## NaKGeO$_{3}$ (110) [Pna2$_{1}$, no. 33], terminated by Na over KO
r²SCAN results
E − E$_{VBM}$ of occupied surface states: 0.59 eV
energy of the lowest unoccupied surface state below the CBM: 0.46 eV
direction-averaged surface stress (tensile positive): 0.0 N/m

## BaLaCuS3 [Pnma], (001) surface, ending in Ba over S
r²SCAN results
E − E$_{VBM}$ of occupied surface states: 0.16 eV
direction-averaged surface stress (tensile positive): 0.4 N/m

## AsPO$_{4}$ (001) [Pnma, no. 62], terminated by 2 O (out of PO$_{2}$) over As, P (out of PO$_{2}$) and O
r2SCAN+rVV10 results
E − E$_{VBM}$ of occupied surface states: 0.48 eV
energy of the lowest unoccupied surface state below the CBM: 0.26 eV
direction-averaged surface stress (tensile positive): -1.3 N/m

## C20H26MnN4O12S2 [P-1], (011) surface, ending in H over H2O and 2 O
r2SCAN+rVV10 results
E − E$_{VBM}$ of occupied surface states: 0.14 eV
direction-averaged surface stress (tensile positive): 0.1 N/m

## Ba2RuF8(010) slab [#12], terminated by 2 F over Ba2RuF4
r²SCAN results
E − E$_{VBM}$ of occupied surface states: 0.44 eV
direction-averaged surface stress (tensile positive): 0.4 N/m

## Ta$_{3}$LaSr$_{2}$O$_{11}$ (001) [Immm, no. 71], terminated by Sr over 2 O
r²SCAN results
E − E$_{VBM}$ of occupied surface states: 0.14 eV
direction-averaged surface stress (tensile positive): 0.2 N/m

## Sn$_{4}$AuK$_{3}$ (100) [Pmmn, no. 59], terminated by Sn over K$_{3}$AuSn$_{2}$
r²SCAN results
E − E$_{VBM}$ of occupied surface states: 0.37 eV
direction-averaged surface stress (tensile positive): 0.0 N/m

## Ti$_{2}$BaO$_{5}$ (001) [Pnma, no. 62], terminated by O over Ba
r²SCAN results
E − E$_{VBM}$ of occupied surface states: 0.43 eV
direction-averaged surface stress (tensile positive): 2.5 N/m

## TaGaO$_{4}$ (001) [C2/m, no. 12], terminated by O over O and GaO
r²SCAN results
E − E$_{VBM}$ of occupied surface states: 0.10 eV
direction-averaged surface stress (tensile positive): 3.7 N/m

## BeP2 [C2/c], (110) surface, ending in 2 P over BeP
r²SCAN results
E − E$_{VBM}$ of occupied surface states: 0.19 eV
direction-averaged surface stress (tensile positive): 0.2 N/m

## BaGeF6 [R-3m], (01-12) surface, ending in F over 2 F
r²SCAN results
E − E$_{VBM}$ of occupied surface states: 0.46 eV
direction-averaged surface stress (tensile positive): 0.9 N/m

## MoZr$_{2}$Ba$_{3}$O$_{9}$ (100) [C2/m, no. 12], terminated by half a layer of O over BaZrO
r2SCAN+U results
E − E$_{VBM}$ of occupied surface states: 0.40 eV
direction-averaged surface stress (tensile positive): -0.2 N/m

## FeSeO$_{3}$F (100) [P2$_{1}$/c, no. 14], terminated by O over Se
r2SCAN+U results
E − E$_{VBM}$ of occupied surface states: 0.62 eV
direction-averaged surface stress (tensile positive): 0.3 N/m

## GaNa$_{3}$S$_{3}$ (100) [P2$_{1}$/c, no. 14], terminated by S over Na
r²SCAN results
E − E$_{VBM}$ of occupied surface states: 0.22 eV
direction-averaged surface stress (tensile positive): 0.1 N/m

## GaNa$_{3}$F$_{6}$ (010) [P2$_{1}$/c, no. 14], terminated by F over F
r²SCAN results
E − E$_{VBM}$ of occupied surface states: 0.78 eV
direction-averaged surface stress (tensile positive): -0.1 N/m

## Ba3TeS2 [P-3m1], (10-10) surface, ending in half a plane of BaTe over BaS
r2SCAN+rVV10 results
E − E$_{VBM}$ of occupied surface states: 0.19 eV
direction-averaged surface stress (tensile positive): 0.1 N/m

## Ga(NH3)F3 [Aem2], (100) surface, ending in half a plane of F over H2F
r2SCAN+rVV10 results
E − E$_{VBM}$ of occupied surface states: 0.61 eV
direction-averaged surface stress (tensile positive): 0.6 N/m

## GaYSr$_{2}$Te$_{5}$ (100) [Cmc2$_{1}$, no. 36], terminated by GaYSr2Te5 over GaYSr2Te5
r2SCAN+rVV10 results
E − E$_{VBM}$ of occupied surface states: 0.15 eV
direction-averaged surface stress (tensile positive): 0.2 N/m

## rock-salt CsF [Fm-3m], (210) surface, ending in half a plane of CsF over CsF
r²SCAN results
E − E$_{VBM}$ of occupied surface states: 0.23 eV
direction-averaged surface stress (tensile positive): 0.2 N/m

## tuite (Ca$_{3}$P$_{2}$O$_{8}$), (10-11) surface plane, terminated by half a layer of Ca over Ca and O
r²SCAN results
E − E$_{VBM}$ of occupied surface states: 0.34 eV
direction-averaged surface stress (tensile positive): 0.4 N/m

## PdMg$_{2}$F$_{8}$ (021) [C2/m, no. 12], terminated by F over MgF$_{2}$
r²SCAN results
E − E$_{VBM}$ of occupied surface states: 0.64 eV
direction-averaged surface stress (tensile positive): 1.0 N/m

## double perovskite UNiSr$_{2}$O$_{6}$ (001), terminated by half a layer of Sr$_{2}$O$_{2}$ over 2 O
r2SCAN+U results
E − E$_{VBM}$ of occupied surface states: 0.39 eV
direction-averaged surface stress (tensile positive): 0.5 N/m

## GaLa$_{2}$N$_{3}$ (010) [C2/c, no. 15], terminated by 2 La over 2 N
r²SCAN results
E − E$_{VBM}$ of occupied surface states: 0.21 eV
energy of the lowest unoccupied surface state below the CBM: 0.86 eV
direction-averaged surface stress (tensile positive): 2.3 N/m

## SrMo2O2(P2O7)2 [P21/c], (100) surface, ending in O over half a plane of O, O, Mo and P
r2SCAN+U results
E − E$_{VBM}$ of occupied surface states: 0.15 eV
direction-averaged surface stress (tensile positive): -0.7 N/m